* orthorhombic BeF₄H₄LiN [Pna2₁]: r²SCAN gap slope with pressure 142 meV/GPa, calculated gap slope with log volume -5.12 eV, calculated least direct gap slope with log volume -5.12 eV, hydrostatic bulk modulus 36.0 GPa
* monoclinic Ba₂Bi₂CuF₁₄Zn [C2/c]: r2SCAN+U field gradient Vzz (Ba) 7.30 ×10²¹ V/m², field gradient's asymmetry (Ba) 0.24, quadrupole coupling size (Ba) 41.7 MHz, highest NQR line (Ba) 21.0 MHz, field gradient Vzz (Bi) -17.3 ×10²¹ V/m², field gradient's asymmetry (Bi) 0.61
* tetragonal InRu₅Si₄ [P4/mmm]: r²SCAN unscreened plasma energy of free electrons 5.04 eV, least unscreened plasma energy over polarisations 3.65 eV, lowest plasmon 21.67 eV, sunlight absorbed by an opaque piece 46 %, daylight through a 10 nm film 31 %, width of hyperbolic range 0.00 eV
* rhombohedral Ca₂La₂Zn₃ [R-3m]: r²SCAN quadrupole coupling size (La) 27.9 MHz, highest NQR line (La) 5.99 MHz